{"formula": "SrCa3S4", "sg": "R-3m", "xc": "PBEsol", "elastic Debye temperature [K]": 419.9}
{"formula": "CaF4Pb", "sg": "P4/mmm", "xc": "PBEsol", "elastic Debye temperature [K]": 308.8}
{"formula": "Br2Cl4Cs2S", "sg": "I4/mmm", "xc": "PBEsol", "elastic Debye temperature [K]": 143.1}
{"formula": "Ag2HgS2SnTe2", "sg": "C2", "xc": "MACE-MPA-0 (machine-learned potential)", "elastic Debye temperature [K]": 142.5}
{"formula": "WPdPt", "sg": "Cmcm", "xc": "PBEsol", "elastic Debye temperature [K]": 353.8}
{"formula": "CsKSe", "sg": "P42/mmc", "xc": "PBEsol", "elastic Debye temperature [K]": 119.4}
{"formula": "BaN2Sr4Te2", "sg": "C2/m", "xc": "PBEsol0", "elastic Debye temperature [K]": 204.6}
{"formula": "AsCuRh", "sg": "F-43m", "xc": "PBEsol", "elastic Debye temperature [K]": 237.7}